Calculated properties

Formula & Symmetry & System & Method & Remark & Result \\
\hline
Ag2CdGeS3Se & Cm & - & HLE16 & - & one-third of the trace of the high-frequency dielectric tensor 4.990; n_avg (long-wavelength limit, mean over directions) 2.234 \\
LaPtSbO6 & P312 & - & r²SCAN+D3(BJ)-ATM & - & one-third of the trace of the high-frequency dielectric tensor 4.527; n_avg (long-wavelength limit, mean over directions) 2.128; birefringence n∥ − n⊥ relative to the optic axis -0.212 \\
TeSe3O8 & C2 & - & r²SCAN+D3(BJ)-ATM & - & one-third of the trace of the high-frequency dielectric tensor 4.629; n_avg (long-wavelength limit, mean over directions) 2.151 \\
RbKNaTaSe4 & I-4 & - & DFT-PBEsol & - & one-third of the trace of the high-frequency dielectric tensor 4.131; n_avg (long-wavelength limit, mean over directions) 2.033; birefringence n∥ − n⊥ relative to the optic axis -0.012 \\
Sr2HfTe4 & Pbam & - & DFT-r2SCAN & doubtful & one-third of the trace of the high-frequency dielectric tensor 7.823; n_avg (long-wavelength limit, mean over directions) 2.797 \\
ordered Sc0.25In0.5Ga0.25N & C2/m & under biaxial strain of +3% in the (010) plane, other dimensions fixed & r²SCAN+D3(BJ) & doubtful & one-third of the trace of the high-frequency dielectric tensor 9.316; n_avg (long-wavelength limit, mean over directions) 3.052 \\
ordered Ba0.25Sr0.5Ca0.25Se0.75S0.25 & Pm & - & DFT-PBEsol & - & one-third of the trace of the high-frequency dielectric tensor 5.439; n_avg (long-wavelength limit, mean over directions) 2.332 \\
Cs3Rb2LiSb2 & R-3m & - & DFT-PBEsol & doubtful & one-third of the trace of the high-frequency dielectric tensor 7.004; n_avg (long-wavelength limit, mean over directions) 2.647 \\
La4SeS3F4 & Fmm2 & - & DFT-PBEsol & - & one-third of the trace of the high-frequency dielectric tensor 6.095; n_avg (long-wavelength limit, mean over directions) 2.469 \\
AgAsN2 & I-42d & - & DFT-PBEsol & doubtful & one-third of the trace of the high-frequency dielectric tensor 8.409; n_avg (long-wavelength limit, mean over directions) 2.900 \\
CoPSe & P213 & - & LDA+U & doubtful & one-third of the trace of the high-frequency dielectric tensor 20.36; n_avg (long-wavelength limit, mean over directions) 4.512 \\
BaSrTaNbO7 & P1 & - & DFT-r2SCAN & - & one-third of the trace of the high-frequency dielectric tensor 3.136; n_avg (long-wavelength limit, mean over directions) 1.771 \\
Sn2OFBr & Cmme & - & SG4 & - & one-third of the trace of the high-frequency dielectric tensor 6.195; n_avg (long-wavelength limit, mean over directions) 2.489 \\
ordered BeZn2STe1.5Se0.5 & C2 & - & DFT-PBEsol & - & one-third of the trace of the high-frequency dielectric tensor 7.615; n_avg (long-wavelength limit, mean over directions) 2.760 \\
La3YPd4O10 & Pm & - & DFT-r2SCAN & - & one-third of the trace of the high-frequency dielectric tensor 6.575; n_avg (long-wavelength limit, mean over directions) 2.564 \\
KLi2Sb & Fm-3m & - & AK13 & - & one-third of the trace of the high-frequency dielectric tensor 6.328; n_avg (long-wavelength limit, mean over directions) 2.516; birefringence n∥ − n⊥ relative to the optic axis 0.000 \\